Calculated properties

- Sr2MgAu3Al4 (space group P-4m2), neutral Sr interstitial, 30-atom cell: r²SCAN greatest distance moved by any host atom 1.750 angstrom
- trigonal Ba2Rh (space group P-3m1), point defect C_i[0], supercell size: 36 atoms: r²SCAN greatest distance moved by any host atom 0.893 angstrom
- tetragonal Rb2CaCl2I2 (space group I4/mmm), point defect Rb_i[0], supercell size: 35 atoms: r²SCAN greatest distance moved by any host atom 0.916 angstrom
- trigonal Cs2LaLuS4 (space group P-3m1), point defect O_i[0], supercell size: 32 atoms: r²SCAN greatest distance moved by any host atom 0.309 angstrom